crystal	space group	lab value	functional	result
AcBiSnO6	P-31c	-	r2SCAN meta-GGA	electron effective mass in the ab plane 0.46 m₀; effective mass of electrons along the crystallographic c axis 0.59 m₀
K2SiN2	Ibam	-	r2SCAN meta-GGA	electron m* (∥ a) 0.37 m₀; effective mass of electrons along the crystallographic c axis 0.42 m₀; b-axis electron effective mass 0.47 m₀
LiRhP2O7	P21	-	r2SCAN meta-GGA	b-axis electron effective mass 1.3 m₀; me* at 13° from c 1.5 m₀; me* (13° from a*) 3.0 m₀
CuFeO3	R-3	-	r2SCAN+U	electron effective mass in the ab plane 2.7 m₀; effective mass of electrons along the crystallographic c axis 1.6 m₀
CuMg2InS4	I-42m	-	r2SCAN meta-GGA	electron effective mass in the ab plane 0.23 m₀; effective mass of electrons along the crystallographic c axis 0.28 m₀
C15H14N2O6	P-1	-	r2SCAN+rVV10	electron m* (∥ a) 2.3 m₀
GdCl2	R3m	-	r2SCAN+rVV10	electron effective mass in the ab plane 9.1 m₀
C9H11N3O2	P-1	-	r2SCAN+rVV10	me* (28° from a*) 8.2 m₀; electron effective mass at 12° from [110] 18 m₀
HfSnBr6	P-31c	-	r2SCAN+rVV10	electron effective mass in the ab plane 7.0 m₀; effective mass of electrons along the crystallographic c axis 18 m₀
CsSrBr2Cl	P4/mmm	-	r2SCAN+rVV10	electron effective mass in the ab plane 0.39 m₀; effective mass of electrons along the crystallographic c axis 0.40 m₀
C8H10O3	P21	-	r2SCAN+rVV10	electron m* (∥ a) 2.0 m₀; electron effective mass perpendicular to the ab plane 12 m₀; b-axis electron effective mass 33 m₀
MgSb2Te4	R-3m	-	r2SCAN+rVV10	electron effective mass in the ab plane 0.20 m₀; effective mass of electrons along the crystallographic c axis 0.27 m₀
C8H11FN6O7	Cc	-	r2SCAN+rVV10	electron effective mass at 19° from [101] 11 m₀
K3MnO3Se	R3c	-	r2SCAN meta-GGA	electron effective mass in the ab plane 40 m₀; effective mass of electrons along the crystallographic c axis 18 m₀
CaTm2S4	Pnma	-	r2SCAN meta-GGA	b-axis electron effective mass 0.27 m₀; electron m* (∥ a) 0.57 m₀; effective mass of electrons along the crystallographic c axis 1.1 m₀
red copper oxide	Cmcm	Cu2O (Pn-3m): electron mass 1 m_e	r2SCAN meta-GGA	electron m* (∥ a) 0.77 m₀; effective mass of electrons along the crystallographic c axis 1.1 m₀; b-axis electron effective mass 3.5 m₀
Ag2HfF6	C2/c	-	r2SCAN meta-GGA	electron effective mass at 12° from [101] 0.51 m₀; b-axis electron effective mass 0.54 m₀; electron effective mass at 9° from [10−1] 0.65 m₀
iron(II) pyroborate	P-1	-	r2SCAN+U	me* (31° from a*) 1.1 m₀; me* at 23° from the ab-plane normal 1.8 m₀; electron effective mass at 20° from the b axis 2.3 m₀
K4N2Br3	C2/c	-	r2SCAN+rVV10	effective electron mass at 18° to the a direction 20 m₀
trivanadium heptaoxide	C2/c	-	r2SCAN+U	b-axis electron effective mass 0.61 m₀; me* at 21° from the ab-plane normal 3.7 m₀; effective electron mass at 21° to the a direction 7.1 m₀
K2NaPuF8	I4/mmm	-	r2SCAN meta-GGA	electron effective mass in the ab plane 14 m₀
C2H5N3OS	P21/c	-	r2SCAN+rVV10	b-axis electron effective mass 2.4 m₀; me* at 19° from c 3.4 m₀; me* (19° from a*) 9.3 m₀
K2NiPd3F12	P1	-	r2SCAN+U	electron effective mass at 17° from [10−1] 2.8 m₀; effective electron mass at 17° to the a direction 7.2 m₀; effective electron mass at 13° to the b* axis 9.7 m₀
KCuCdS2	P2/c	-	r2SCAN+rVV10	me* (8° from a*) 0.36 m₀; me* at 8° from c 0.45 m₀; b-axis electron effective mass 0.98 m₀
PdAl2Cl8	P21/c	-	r2SCAN+rVV10	me* at 3° from the ab-plane normal 13 m₀; b-axis electron effective mass 18 m₀; effective electron mass at 3° to the a direction 39 m₀
In2GeSe	I-42d	-	r2SCAN+rVV10	electron effective mass in the ab plane 0.026 m₀; effective mass of electrons along the crystallographic c axis 0.027 m₀
CsLiIn2Br8	R32	-	r2SCAN+rVV10	electron effective mass in the ab plane 0.45 m₀; effective mass of electrons along the crystallographic c axis 0.67 m₀
CaAg5F8	I-4	-	r2SCAN meta-GGA	electron effective mass in the ab plane 7.8 m₀; effective mass of electrons along the crystallographic c axis 29 m₀
Ba5Sb2O2	P4/mmm	-	r2SCAN+rVV10	electron effective mass in the ab plane 0.46 m₀; effective mass of electrons along the crystallographic c axis 0.17 m₀
Sr3Y2UN6	C2/m	-	r2SCAN meta-GGA	me* at 8° from the ab-plane normal 2.8 m₀; b-axis electron effective mass 3.2 m₀; effective electron mass at 8° to the a direction 3.5 m₀
Rb2AgHCl6	P21/c	-	r2SCAN+rVV10	me* at 9° from the ab-plane normal 1.5 m₀; b-axis electron effective mass 3.6 m₀; effective electron mass at 9° to the a direction 4.2 m₀
Sr2Bi2O2S3	C2/m	-	r2SCAN meta-GGA	b-axis electron effective mass 0.19 m₀; electron effective mass at 17° from [101] 0.86 m₀; electron effective mass at 4° from [10−1] 4.1 m₀